Computed values

Formula  Functional  Remark  Work of separation [J/m²]
Σ9 (221)[1-10] symmetrical tilt grain boundary of face-centred cubic Rh  r2SCAN  not checked against measurements  3.84